gaseous AsMe2(NEtMe), name: (ethylmethylamino)dimethylarsine by G0W0@ωB97X-D3(BJ)//ωB97X-D3(BJ) (remark: not checked against measurements) → binding energy of occupied level 16, counted from the highest, with levels of like energy grouped 21.9 eV, binding energy of occupied level 17, counted from the highest, with levels of like energy grouped 23.1 eV, binding energy of occupied level 18, counted from the highest, with levels of like energy grouped 23.8 eV, binding energy of occupied level 19, counted from the highest, with levels of like energy grouped 27.5 eV